{"compound": "CH3C(O)CHCCH2/RuAl(110) with mixed Al/Ru termination", "method": "r2SCAN+rVV10//rev-vdW-DF2", "remark": "the same calculation in rev-vdW-DF2 missed its lab check on binding energies; the slab's lower magnetic state isn't used", "harmonic free energy of adsorption at 10 Pa (200 °C) [eV]": -2.17, "harmonic free energy of adsorption at 10 Pa (300 °C) [eV]": -1.85, "harmonic free energy of adsorption at 10 Pa (400 °C) [eV]": -1.54}
{"compound": "Al(C2H5)2(CH3O) on Al-terminated D0₂₃-ZrAl3(110)", "method": "RPBE//rev-vdW-DF2", "remark": "the same calculation in rev-vdW-DF2 missed its lab check on binding energies; some starts fell apart, so it may be short-lived", "harmonic free energy of adsorption at 10 Pa (200 °C) [eV]": 0.62, "harmonic free energy of adsorption at 10 Pa (300 °C) [eV]": 0.92, "harmonic free energy of adsorption at 10 Pa (400 °C) [eV]": 1.21}